Formula, Symmetry, Method, Spontaneous electric polarisation (P_s) [μC/cm2], observed
Sr3Pb2Ti6SnO18, No. 38, "r2SCAN, at 0 K, by one route", 110.1, -
InGaO3, No. 161, "r2SCAN, at 0 K, by one route", 87.7, -
Na2TiMoO6, R3, "r2SCAN+U, at 0 K, by one route", 63.8, -
MoO3-II, No. 11, "r2SCAN+U, at 0 K, by one route", 0, -
CdZnO2, No. 26, "r2SCAN, at 0 K, by one route", 61.1, -
Bi2Ge4Se7, R-3m, "r2SCAN+D4, at 0 K, by one route", 0, -
MnF2, No. 29, "r2SCAN+U, at 0 K, by one route", 21.4, -
Bi8Fe5Cr3O24, No. 1, "r2SCAN+U, at 0 K, by one route", 94.6, -
Sr2Bi2ZnTi3O12, No. 5, "r2SCAN, at 0 K, by one route", 80.5, -
CaZn3O4, No. 31, "r2SCAN, at 0 K, by one route", 74.5, -
Bi2MnTiO6, P1, "r2SCAN+U, at 0 K, by one route", 153.2, -
LiMnF3, No. 62, "r2SCAN+U, at 0 K, by one route", 0, -
wurtzite AlN, -, "r2SCAN, at 0 K, by one route", 134.7, "spontaneous polarisation = 5.5 μC/cm² (wurtzite, along c, magnitude, from stacking fault potential, uncertainty 0.032, electron holography)"
orthorhombic perovskite NaMnF3, -, "r2SCAN+U, at 0 K, by one route", 0, -
K4CuIn5Se10, No. 9, "r2SCAN, at 0 K, by one route", 3.8, -
Cu2Hg2Cd2In2SnS9, No. 1, "r2SCAN+rVV10, at 0 K, by one route", 43.0, -
Bi2ZnTiO6, I4mm, "r2SCAN+U, at 0 K, by one route", 152.6, -
CaCdFeTaO6, No. 146, "r2SCAN+U, at 0 K, by one route", 32.9, -
RbBiF4, Pnma, "r2SCAN, at 0 K, by one route", 0, -